Calculated properties

formula & symmetry & case & theory & remark & result \\
\hline
RbPtF6 & R-3m & - & DFT (PBEsol) & - & density of electronic states g(E) within roughly 0.4 eV on either side of the Fermi level 0.955 states/eV per atom \\
cubic perovskite BaMoO3 & - & point defect Sc(Ba), doped with 25% scandium & DFT (r2SCAN) & doubtful: the cell's symmetry or starting geometry may have kept it from a lower structure & density of electronic states g(E) within roughly 0.4 eV on either side of the Fermi level 0.590 states/eV per atom \\
Nb2WMoSe8 & P1 & neutral Nb vacancy (site 1 of 2), 24-atom cell & r²SCAN-L & doubtful: the cells may differ in a second way, such as a distortion that only some of them made, so their differences needn't come from the stated change & density of electronic states g(E) within roughly 0.4 eV on either side of the Fermi level 0.433 states/eV per atom \\
VNb2TaC4 & P4/mmm & - & OFR2 & doubtful: the cells may differ in a second way, such as a distortion that only some of them made, so their differences needn't come from the stated change & density of electronic states g(E) within roughly 0.4 eV on either side of the Fermi level 0.468 states/eV per atom \\
Ba2Au3Sn4Ge & P-4m2 & point defect V(Au)^0 (4-fold site), supercell of 30 atoms & DFT (r2SCAN) & - & density of electronic states g(E) within roughly 0.4 eV on either side of the Fermi level 0.394 states/eV per atom \\
Cu3AsS4 & P-43m & - & v2-sregTM & - & density of electronic states g(E) within roughly 0.4 eV on either side of the Fermi level 0.382 states/eV per atom \\
MgAu5Al & P4/mmm & point defect Cu(Au) (12-fold site), 1 out of 20 & DFT (PBEsol) & - & density of electronic states g(E) within roughly 0.4 eV on either side of the Fermi level 0.294 states/eV per atom \\
MgPt7Ge2Bi2 & Fmmm & point defect Ga(Ge), 1 out of 4 & DFT (r2SCAN) & - & density of electronic states g(E) within roughly 0.4 eV on either side of the Fermi level 0.516 states/eV per atom \\
TaNb4VC3 & P1 & point defect v(V)^0, supercell of 36 atoms & TM & - & density of electronic states g(E) within roughly 0.4 eV on either side of the Fermi level 0.528 states/eV per atom \\
Fe2TlS2 & I4/mmm & point defect Ni(Fe), 1 out of 10 & hybrid DFT (HSE06) & - & density of electronic states g(E) within roughly 0.4 eV on either side of the Fermi level 0.335 states/eV per atom \\
HfZrCN & P3m1 & point defect Hf(Zr)^0 (site 2 of 3), supercell of 36 atoms & hybrid DFT (HSE06) & - & density of electronic states g(E) within roughly 0.4 eV on either side of the Fermi level 0.187 states/eV per atom \\
Sr4CaB3N6 & Im-3m & - & DFT (PBEsol) & - & density of electronic states g(E) within roughly 0.4 eV on either side of the Fermi level 0.399 states/eV per atom \\
ordered Mo0.5W0.5InO4 & P-1 & - & BLYP & - & density of electronic states g(E) within roughly 0.4 eV on either side of the Fermi level 0.274 states/eV per atom; spin polarisation near the Fermi level 35.74 %; maximum atom-resolved spin moment 1.165 Bohr magnetons \\
Hf2TaSe6 & - & neutral Hf vacancy in a sheet, 27-atom cell & DFT (r2SCAN) & doubtful & density of electronic states g(E) within roughly 0.4 eV on either side of the Fermi level 0.292 states/eV per atom \\
Nb2Mo3 & R-3m & - & DFT (r2SCAN) & - & density of electronic states g(E) within roughly 0.4 eV on either side of the Fermi level 0.544 states/eV per atom \\
La4P3F & Cmmm & point defect S(P) (site 2 of 2), 1 out of 12 & DFT (PBEsol) & - & density of electronic states g(E) within roughly 0.4 eV on either side of the Fermi level 0.430 states/eV per atom \\
NbRu6Al5 & Immm & - & SG4 & - & density of electronic states g(E) within roughly 0.4 eV on either side of the Fermi level 0.672 states/eV per atom \\
Ti2NbAl9 & I4/mmm & point defect Hf(Ti), 1 out of 8 & TM & - & density of electronic states g(E) within roughly 0.4 eV on either side of the Fermi level 0.345 states/eV per atom \\
Zr5Sb3Se & P63/mcm & point defect N(Se), 1 out of 4 & DFT (PBEsol) & - & density of electronic states g(E) within roughly 0.4 eV on either side of the Fermi level 0.545 states/eV per atom \\
Ga3BNAs3 & P1 & point defect H(i)^0, supercell of 32 atoms & hybrid DFT (HSE06) & - & density of electronic states g(E) within roughly 0.4 eV on either side of the Fermi level 0.093 states/eV per atom \\
SnPt3S4Se4 & P3m1 & point defect Sn(Pt)^0 (site 2 of 3), supercell of 36 atoms & rVV10 & - & density of electronic states g(E) within roughly 0.4 eV on either side of the Fermi level 0.169 states/eV per atom \\
YAu5 & F-43m & point defect Ni(Au) (6-fold site), doped with 5% nickel & hybrid DFT (HSE06) & - & density of electronic states g(E) within roughly 0.4 eV on either side of the Fermi level 0.419 states/eV per atom \\
ordered Mg2.5Zn0.5Ag & Pbam & point defect V(Zn)^0, supercell of 32 atoms & DFT (r2SCAN) & - & density of electronic states g(E) within roughly 0.4 eV on either side of the Fermi level 0.292 states/eV per atom \\
V2Pd8As & P-1 & point defect Au(Pd) (next to 1 As), 1 out of 24 & rev-vdW-DF2 & - & density of electronic states g(E) within roughly 0.4 eV on either side of the Fermi level 0.788 states/eV per atom \\